Calculated properties

* wurtzite GaN (space group P63mc), Ge on Ga's site next to interstitial F, charge +1, spin 1/2, about C1 symmetry, nucleus: N with 4 Ga at 1.94 to 1.97 Å, 2.74 Å from the atom with the most spin: HSE06 hybrid DFT (remark: this charge is never the stable one) ¹⁴N principal hyperfine coupling constant (smallest in magnitude) 9.82 MHz, principal component of A(¹⁴N) with the second-largest magnitude 9.94 MHz, ¹⁴N hyperfine A-tensor eigenvalue with the largest absolute value 22.5 MHz, core polarisation term of the ¹⁴N isotropic HFCC -4.02 MHz
* h-BN (space group P63/mmc), Al on B's site next to B on N's site, at the measured lattice, charge -1, spin 1/2, about Cs symmetry, nucleus: N with 3 B at 1.46 to 1.59 Å and 1 Al at 2.05 Å, 2.86 Å from the atom with the most spin: HSE06 hybrid DFT ¹⁴N principal hyperfine coupling constant (smallest in magnitude) 1.71 MHz, principal component of A(¹⁴N) with the second-largest magnitude 1.80 MHz, ¹⁴N hyperfine A-tensor eigenvalue with the largest absolute value 2.83 MHz, core polarisation term of the ¹⁴N isotropic HFCC -0.20 MHz
* wurtzite AlN (space group P63mc), Tc on Al's site, charge +2, spin 1, about C3v symmetry, nucleus: N with 4 Al at 1.87 to 1.90 Å, 3.7 Å from the atom with the most spin, mean of 6 alike: HSE06 hybrid DFT ¹⁴N principal hyperfine coupling constant (smallest in magnitude) 0.22 MHz, principal component of A(¹⁴N) with the second-largest magnitude 0.32 MHz, ¹⁴N hyperfine A-tensor eigenvalue with the largest absolute value 0.68 MHz, core polarisation term of the ¹⁴N isotropic HFCC -0.08 MHz
* β-trisilicon tetranitride, Hf_Si–V_N, charge 0, spin 1/2, on the N site with 3 Si at a mean 1.73 Å, about Cs symmetry, nucleus: N with 2 Si at 1.71 Å and 1 Hf at 2.07 Å, 2.07 Å from the atom with the most spin: HSE06 hybrid DFT ¹⁴N principal hyperfine coupling constant (smallest in magnitude) -1.44 MHz, principal component of A(¹⁴N) with the second-largest magnitude -1.63 MHz, ¹⁴N hyperfine A-tensor eigenvalue with the largest absolute value 5.72 MHz, core polarisation term of the ¹⁴N isotropic HFCC -2.21 MHz